Q: What does r²SCAN+rVV10 give for Pnnm CrB4(101) on Fd-3m Ge(100) (remark: this method failed a lab check: work of separation)?
A: The W$_{sep}$ is 1.97 J/m².

Task: estimate the r²SCAN+rVV10 result for a film of Ir (111) on PbO (001) (remark: this method failed a lab check: a work of adhesion's change between two substrates).
Answer: W$_{sep}$ 1.07 J/m², W$_{ad}$ (capped at 2γ_metal) 1.07 J/m² and contact angle θ 129 deg

Task: estimate the r²SCAN+rVV10 result for Pmc21 AlInN2(110) [wurtzite (10-10)] on I4/mmm Bi2O2Te(112).
Answer: W$_{sep}$ 1.50 J/m², smallest cross-interface atomic separation 1.86 angstrom and interface dipole (ID) 0.16 eV

Q: What does r²SCAN+rVV10 give for Au(001) on ZrO2(−111) (baddeleyite structure) (remark: this method failed a lab check: a work of adhesion's change between two substrates)?
A: The W$_{sep}$ is 0.83 J/m², the W$_{ad}$ (capped at 2γ_metal) is 0.83 J/m² and the contact angle θ is 114 deg.

Q: What does r²SCAN+rVV10 give for Fm-3m Pd(111) on P-3m1 Sb2Te(0001)?
A: The W$_{sep}$ is 2.21 J/m², the smallest cross-interface atomic separation is 2.46 angstrom and the contact potential difference Φ(Pd) − Φ(Sb$_2$Te) is 0.90 eV.

Q: What does r²SCAN+rVV10 give for tetragonal AlInP$_2$ (112) [zincblende (110)] on a cubic AlAs (110) substrate?
A: The W$_{sep}$ is 2.00 J/m², the min. cross-interface atomic distance is 2.36 angstrom and the interfacial dipole step Δ$_{dip}$ is 0.00 eV.

Q: What does r²SCAN+rVV10 give for tetragonal YSi$_2$ (001) on a cubic Mo (100) substrate?
A: The W$_{sep}$ is 4.47 J/m², the smallest cross-interface atomic separation is 2.44 angstrom and the contact potential difference Φ(YSi$_2$) − Φ(Mo) is 0.53 eV.

Q: What does r²SCAN+rVV10 give for a film of Au (111) on NiSi (011)?
A: The W$_{sep}$ is 2.49 J/m², the W$_{ad}$ (capped at 2γ_metal) is 2.45 J/m², the contact angle θ is 0 deg and the interface spacing is 1.86 angstrom.